LDA predicts that BaPdCuGa (space group R3m) has an electronic DOS in a window of about ±0.2 eV centered on the Fermi energy of 0.646 states/eV per atom.
HSE06 predicts that Ga₃Al₂P₄Bi (space group R3m) has an electronic DOS in a window of about ±0.2 eV centered on the Fermi energy of 0.052 states/eV per atom.